First-principles data

In5GaAl4Sb10 (space group Pm) was studied in PET-OMAD-S (machine-learned potential), where its volume per atom equals 32 Å³/atom. The (11-20) facet of silver chromium disulfide (AgCrS2) (space group R3m) (thickness t = 5.2 Å) was studied in DFT-PBEsol, where its WF equals 5.0 eV. the ordered In0.6Al0.4As(11-20) surface (space group R3m) (thickness t = 6.3 Å) was studied in DFT (LDA), where its electron affinity (EA) equals 4.7 eV. A slab model of the (100) surface of ordered Zr0.5Ti0.5Si (thickness t ≈ 10 Å (ordered-cell indices), Hf substitution at the outermost Zr sites) was studied in DFT-PBE, where its WF equals 3.8 eV. When CdSe (hexagonal, P63mc) is measured, the electron affinity is 4.95 eV. Within DFT-PBE, the zinc-blende cadmium selenide(110) surface (space group F-43m) (thickness t = 8.7 Å) is found to have an electron affinity (EA) of 4.4 eV. the zinc-blende mercury selenide(110) surface (thickness t = 6.6 Å) was studied in PBE+D3(BJ) (remark: doubtful: it includes the strain energy of another functional's geometry), where its γ_surf equals 0.4 J m⁻². A slab model of the (110) surface of AlCu (approx. thickness 10 Å, Au instead of the outermost Al) was studied in DFT (LDA), where its calculated bandgap equals 0.0 eV. Within DFT-PBEsol, TiP-type hafnium phosphide is found to have a DOS near EF (about ±0.4 eV) of 0.269 states/eV per atom. A sheet of NbWSe4 was studied in GFN1-xTB (tight binding), where its DOS near EF (about ±0.4 eV) equals 0.689 states/eV per atom. Within DFT-PBE, the B2CoFe(010) surface (space group Amm2) (thickness t = 4.3 Å) is found to have a net spin moment of 0.5 μB/atom. Within DFT-PBE, the (11-20) surface of TaSiC2 (space group R3m) (8.0 Å film) is found to have a γ_surf of 1.8 J m⁻². A neutral Ag vacancy (V(Ag)) in Ag2Sr (space group Imma) (strontium-rich, 24 atoms/cell) was studied in DFT-PBEsol, where its formation enthalpy equals 0.4 eV. N substituting for O (next to 1 Sb and 1 Ta) in K2TaSbO6 (space group P4/mmm) (16.7% N) was studied in TPSS, where its total spin moment ms of the cell equals 1 μ_B and its largest on-site spin moment equals 0.508 μ_B. Bi substituting for Si in B20 CoSi (space group P213) (1 in 16) was studied in DFT-PBE, where its length of lattice vector a equals 4.492 Å, its average bond length at the dopant site (13 nearest neighbors) equals 2.694 Å and its relative change in volume per atom equals 4.343 %. Within GFN1-xTB (tight binding), a neutral Si vacancy (V(Si)) (site 3 of 4) in CGe4Si4Sn (space group Cm) (30 atoms per supercell) is found to have a DOS near EF (about ±0.4 eV) of 0.240 states/eV per atom. Within r2SCAN+D3(BJ), a freestanding sheet of yttrium monochloride (YCl) (space group R-3m) (1 ML) is found to have a DOS near EF (about ±0.2 eV) of 1.803 states/eV per atom. Substitutional Cl on the S site (Cl(S)) (next to 1 Mo and 2 Ti) in Mo2S8TaTi (space group Pmm2) (1 out of 32) was studied in PET-OMat-S (machine-learned potential) (remark: doubtful: it includes the strain energy of another functional's geometry), where its energy of substitution equals -1.0 eV. A sheet of MoSSe (space group P-3m1) (1 layer) was studied in r2SCAN+rVV10 (remark: doubtful), where its electron affinity (EA) equals 3.7 eV. Within DFT (r2SCAN), substitutional In on the Sn site (In(Sn)) in O6Si2Sn (space group C2) (1 out of 4) is found to have a total spin moment ms of the cell of 1 μ_B and a largest on-site spin moment of 0.125 μ_B. Measurements on bulk Mg2Ge (Fm-3m) find a band gap of 0.55 eV (polycrystal, thermal gap, extrapolated to 0 K). the cubic magnesium germanide(111) surface (thickness t = 18.4 Å) was studied in SCAN, where its calculated bandgap equals 0.6 eV. Within revPBE, MoO2-type technetium dioxide is found to have a calculated bandgap of 0.0 eV. the CeFeSi(100) surface (space group P4/nmm) (thickness t = 6.0 Å) was studied in DFT-PBEsol, where its average nearest-neighbor distance ⟨dNN⟩ equals 2.423 Å, its vertical distance between the film's topmost and bottommost nuclei equals 4.377 Å and its smallest interatomic separation equals 2.288 Å. Within DFT-PBEsol, a neutral Al vacancy (V(Al)) (next to 1 Al and 3 Se) in a sheet of ordered AlSe0.5S0.5 (36 atoms per supercell) is found to have a calculated maximum gap around the Fermi energy of 1.564 eV and a calculated energy of the lowest unoccupied state relative to the highest occupied state of 0.000 eV. Substitutional Sn on the Nb site (Sn(Nb)) in ordered Ta0.25Nb0.75N (space group P-6m2) (1 out of 9) was studied in DFT-PBEsol, where its length of lattice vector a equals 5.883 Å, its c equals 2.894 Å, its average bond length at the dopant site (6 nearest neighbors) equals 2.381 Å and its relative change in volume per atom equals 1.901 %. The (110) surface of B2 AlRu (space group Pm-3m) (8.4 Å film) was studied in DFT-PBE, where its WF equals 4.5 eV. In experiments on bulk TiO2 (rutile, P42/mnm), the smallest direct gap is 3.2 eV. The (110) surface of rutile TiO2 (space group P42/mnm) (13.0 Å film) was studied in DFT-PBEsol, where its calculated direct band gap equals 2.054 eV. ordered AlAs0.75Sb0.25 (space group Cm) (+1.2% biaxial strain in the (10-10) plane, indexed on the ordered cell) was studied in r2SCAN+D4, where its calculated maximum gap around the Fermi energy equals 0.799 eV and its calculated energy of the lowest unoccupied state relative to the highest occupied state equals 0.799 eV. C substituting for N (site 2 of 4) in GeSi2N4 (space group P21/m) (6.25% C) was studied in DFT-PBE, where its length of lattice vector a equals 7.858 Å, its b lattice parameter equals 3.013 Å, its c equals 7.882 Å, its average bond length at the dopant site (3 nearest neighbors) equals 1.825 Å and its relative change in volume per atom equals 1.295 %. Within PET-OMat-S+D3(BJ) (machine-learned potential), Pb substituting for Au in Ba2AgAuBi2 (space group P-6m2) (1 in 4) is found to have an energy of substitution of 1.1 eV. A sheet of Bi3AsSe6 (space group Cm) (2 layers) was studied in DFT (LDA) (remark: doubtful), where its E_vac − E_VBM equals 5.5 eV. Within DFT (r2SCAN), the L10 CoNi(110) surface (thickness t = 10.3 Å) is found to have a net spin moment of 1.3 μB/atom. Within MS2, Ga4Al2As3P3 (space group P1) is found to have a calculated bandgap of 1.8 eV.